DFT results

cubic diamond (C), nitrogen interstitial defect, 0 charge state, C_2v configuration
functional: HSE06 at r²SCAN's lattice
minimum N-C bond distance at the defect site: 1.269 Å